DFT results

[r²SCAN+rVV10] clean NiSi(010) surface (indexed in Pnma with b as the shortest axis), Hf atom (bonded to 3 N and 5 C) of intact adsorbed HfCp(NMe2)3, adsorbate coverage of 0.44 per nm² (remark: the thin slab distorts; the surface is metastable, as it has a lower form): shortest Hf–N bond length = 2.03 Å, max. Hf-N bond distance = 2.26 Å, shortest Hf–C bond length = 2.54 Å, max. Hf-C bond distance = 2.58 Å, height above the topmost non-hydrogen atom of the adsorbate-free surface = 3.0 Å
[r²SCAN+rVV10] clean monoclinic HfO₂(1̄11) slab, Hf atom (in C4H12HfN2; bonded to 2 N, and to 3 O of the surface) of the adsorbed product of the step Hf(NMe2)3* → Hf(NMe2)2* + NMe2* (earlier: Hf(NMe2)4 dissociates at its bond to NMe2), adsorbate coverage of 0.76 per nm² (remark: the product may have lower forms): shortest Hf–N bond length = 2.03 Å, max. Hf-N bond distance = 2.13 Å, shortest Hf–O_surf bond distance = 1.92 Å, longest adsorbate–surface Hf–O bond = 2.54 Å, height above the topmost non-hydrogen atom of the adsorbate-free surface = 1.2 Å